First-principles data

| Crystal | Symmetry | Functional | Reflectance (450 nm) [%] | Reflectance (550 nm) [%] | Reflectance (633 nm) [%] | Reflectance (650 nm) [%] |
|---|---|---|---|---|---|---|
| Ba₂AgTe₄ | P4̄m2 | r²SCAN+rVV10 | 18 | 12 | 58 | 61 |
| Mg₂NbRh₃ | P4/mmm | DFT (r2SCAN) | 48 | 52 | 50 | 51 |
| Fe₂Ir₃Zn | P4/mmm | DFT (r2SCAN) | 56 | 59 | 55 | 55 |
| Ca₂Pt₃Ga₅ | Ibam | DFT (r2SCAN) | 44 | 52 | 56 | 57 |
| TbCu2Ge2 | I4/mmm | DFT (r2SCAN) | 49 | 47 | 51 | 52 |
| BaMg₆Si₂ | P4/mmm | DFT (r2SCAN) | 67 | 64 | 66 | 65 |
| Sc₅ZrZn₄ | P4/mmm | DFT (r2SCAN) | 47 | 48 | 50 | 50 |
| Zr₂NiRh | Amm2 | DFT (r2SCAN) | 50 | 54 | 57 | 57 |
| Rh₃In₂Sn₂ | R3̄m | DFT (r2SCAN) | 45 | 46 | 55 | 56 |
| ScNi₂Cu | I4/mmm | DFT (r2SCAN) | 56 | 58 | 60 | 61 |
| Sc₅TaIr₆ | Immm | DFT (r2SCAN) | 42 | 45 | 55 | 57 |
| Ca3NiPt8 | R-3m | DFT (r2SCAN) | 53 | 62 | 65 | 65 |